Crystal  Case  Method  Remark  Result
t-ZrO<sub>2</sub>:Sb (P42/nmc) with 12.5% Sb on the cation sublattice and 3.12% charge-compensating V_O on the O sublattice  σ = 0, single SQS configuration, Zr<sub>28</sub>Sb<sub>4</sub>O<sub>62</sub>  r2SCAN+rVV10  the tetragonal cell is distorted, and is tetragonal only on average  effective coordination number of Sb 4.0; average bond distance of Sb to its bonded neighbors 2.098 Å; effective coordination number of Zr 6.4; average bond distance of Zr to its bonded neighbors 2.144 Å; effective coordination number of O 3.2; average bond distance of O to its bonded neighbors 2.141 Å
gaseous TiCl3(NEt2)  name: trichloro(diethylamido)titanium  ωB97M-V//ωB97X-D3(BJ)  not checked against measurements; the ion is at best metastable  ionization energy (adiabatic) 8.56 eV
homogeneous gas reaction in which AlCl3 and AlH(CH3)2 swap ligands to yield AlHCl2 and Al(CH3)2Cl  -  ωB97X-D3(BJ)  -  entropy of reaction at 298 K and 1 bar 7.4 J/(mol K); reaction zero-point energy change ΔE<sub>ZPE</sub> 1.6 kJ/mol
OH-terminated amorphous HfO<sub>2</sub> (6.7 OH nm⁻²)  reaction O-H* + Hf(MeCp)2Me(OMe) → O-Hf(MeCp)2(OMe)* + CH4 (Hf(MeCp)2Me(OMe) = methoxo(methyl)bis(methylcyclopentadienyl)hafnium) at a full inhibitor layer of trimethoxy(propyl)silane (bound by Si(nPr)(OMe)3 + H* → SiC5H13O2* + CH4O; 2.5 per nm²), less one molecule per cell,, lateral cell area: 1.19 nm²  r2SCAN+rVV10  not checked against measurements; a spectator ligand has slipped on or left its metal; one patch of a glass that a learned potential made  transition-state energy referenced to the reactants at infinite separation 0.95 eV; reaction barrier from the adsorbed state 2.05 eV; shift of the transition-state energy by the inhibitor, inhibited less uninhibited surface, each at its best site 1.57 eV
pair of neutral Rh and Ba atoms in vacuum  lowest-lying electronic state obtained  scalar-relativistic r2SCAN  -  HOMO energy at 0.8 Å -2.75 eV; HOMO energy at 0.9 Å -2.33 eV; HOMO energy at 1 Å -2.61 eV; HOMO energy at 1.1 Å -2.70 eV; HOMO energy at 1.2 Å -2.71 eV; HOMO energy at 1.3 Å -2.68 eV
bare NiSi(010), in the setting Pnma, whose b is the shortest axis  Si atom (in I2Si; bonded to 2 I, and to 2 Si of the surface) of reacted SiI4 (split into I2Si (on Ni and Si) and 2 × I (on Ni and Si)), coverage 0.89 per nm²  PBEsol ΔSCF on r2SCAN+rVV10 geometries  not checked against measurements; the thin slab distorts; the surface is metastable, as it has a lower form; other products may be lower  XPS chemical shift of Si 2p3/2 vs. Si bonded to 4 I in SiI<sub>4</sub>(g) (adsorbate-free surface work function added) -3.72 eV
SiHCl* → SiCl* + H* on Mo(321)  -  rev-vdW-DF2  -  breaking Si-H bond distance at the TS 1.95 Å; imaginary frequency of the transition state (magnitude, rigid slab) 431 cm-1; net Bader charge on the adsorbate in the activated complex -0.64 e; zero-point energy correction to the forward activation energy -0.05 eV
the gas-phase reaction ScCp2F → ScCp2 + F  -  r2SCAN-D4//PBE0-D3(BJ)  not checked against measurements  enthalpy of bond dissociation at 298 K 625.8 kJ/mol
amorphous In-Ga-Zn oxide (In:Ga:Zn = 5:1:3)  O atom (bonded to 3 In; 3.87 Å from the defect) at an O vacancy holding two H (charge 0; as two H on metals; the missing O was bonded to 3 In and 1 Zn; nearest metals In at 2.0 Å, In at 2.5 Å, Zn at 2.5 Å, In at 2.7 Å and In at 2.8 Å)  LAK on r2SCAN geometries  such values missed their lab check; a learned potential made the glass; includes a lasting rearrangement of the glass  ¹⁷O quadrupolar coupling constant C_Q 3.63 MHz
methylated amorphous SiO2 (a model of SiOCH), with 2.8 Si-CH3 and 1.4 OH per nm²  reaction O-H* + AlEt3 → O-AlEt2* + C2H6 (AlEt3 = triethylaluminium) at a full inhibitor layer of (dimethylamino)trimethylsilane (bound by SiMe3(NMe2) + H* → SiC3H9* + C2H7N; 0.7 per nm²), 1.45 nm² cell, gas at 10 Pa  transition-state theory on HSE06-D3(BJ)//r2SCAN+rVV10  not checked against measurements; one patch of a glass that a learned potential made; the slab may have a lower form; with estimated vibrations  log10 of the net turnover frequency in s⁻¹ at 150 °C, neglecting competing reactions -8.4; log10 of the net turnover frequency in s⁻¹ at 250 °C, neglecting competing reactions -7.2; log10 of the net turnover frequency in s⁻¹ at 350 °C, neglecting competing reactions -6.4
the gas-phase dissociative ionization e⁻ + c-C4H3F5 → C4H2F5⁺ (SMILES FC1[CH]C(F)(F)C1(F)F) (rearranged) + H + 2 e⁻  parent molecule: 1,1,2,2,3-pentafluorocyclobutane  ωB97M-V//ωB97X-D3(BJ)  -  thermochemical threshold E<sub>th</sub>(0 K) 12.43 eV
Si  defect pair of chromium in an interstitial position and substitutional carbon, charge 0, spin 2, about Cs symmetry, nucleus: Cr with 1 C at 2.08 Å and 8 Si at 2.39 to 2.95 Å, part of the defect and with the most spin  r2SCAN on HSE06 geometries  not checked against measurements  ⁵³Cr quadrupole coupling constant -11.8 MHz
thermal ALD of Rh on Rh(111) from Rh(cod)Cp, then chd  doses: 10 Pa for 2 s then 100 Pa for 10 s, with 5 s purges, chd: 1,3-cyclohexadiene, cod: 1,5-cyclooctadiene  a mean-field microkinetic model on r2SCAN+rVV10//rev-vdW-DF2 (worse than guessing on published processes)  this model missed its lab check; the model has no sink for the precursor's carbon, so any that stays limits growth; the slab's lower magnetic state isn't used; no growth of Rh; that may be false, as this functional puts deposition too far uphill; not yet steady  net Rh deposition per ALD cycle at 100 °C 0.013 atoms/nm²
bare RuAl(110) surface  reacted MeSH (split into CH3S (on Ru) and H (on Ru)), 1.00 nm⁻² coverage  r2SCAN on r2SCAN+rVV10 geometries  other products may be lower  work function after adsorption 4.36 eV
AlHI on Al/Co-terminated CoAl(110)  -  r2SCAN+rVV10//rev-vdW-DF2  the same calculation in rev-vdW-DF2 missed its lab check; some starts fell apart, so it may be short-lived; the slab's lower magnetic state isn't used  E<sub>f</sub> relative to Al(s) and HI(g) -3.47 eV
Pd-terminated Fe2P-type Pd2Si(11-20) with a flat, clean surface  cut with its top layer 0.44 Å above the next (Pd) layer, primitive surface cell  DFT (r2SCAN)  -  top-layer relaxation (negative inward) 30.9 %